Mg$_6$CdZnO$_8$ (space group Cmmm, #65), neutral O vacancy defect (next to 5 Mg and 1 Zn), supercell size: 32 atoms by HSE06 -> computed width of the largest electronic gap close to E$_F$ 2.524 eV, computed E$_{LUMO}$ − E$_{HOMO}$ 2.524 eV